OH-covered Ir(100), periodic surface cell of 1.19 square nanometres; rev-vdW-DF2 (remark: lies above a mixture of thinner and denser layers in rev-vdW-DF2); mean energy of formation per adsorbate from H<sub>2</sub>O(g) and H<sub>2</sub>(g) at 3.4 per nm² -0.48 eV; mean energy of formation per adsorbate from H<sub>2</sub>O(g) and H<sub>2</sub>(g) at 8.4 per nm² -0.38 eV; mean energy of formation per adsorbate from H<sub>2</sub>O(g) and H<sub>2</sub>(g) at 10.1 per nm² -0.30 eV
chemisorbed atomic N adlayer on mixed Al/Cu-terminated θ-CuAl<sub>2</sub>(101), periodic surface cell of 1.41 square nanometres; RPBE//rev-vdW-DF2 (remark: not checked against measurements; the surface itself rearranges; may be far too high, as forms that rebuild the surface were set aside); E<sub>f</sub> per adsorbate at 10.7 nm⁻² (average, referenced to N<sub>2</sub>(g)) -0.50 eV; E<sub>f</sub> per adsorbate at 11.4 nm⁻² (average, referenced to N<sub>2</sub>(g)) -0.46 eV; E<sub>f</sub> per adsorbate at 12.1 nm⁻² (average, referenced to N<sub>2</sub>(g)) -0.46 eV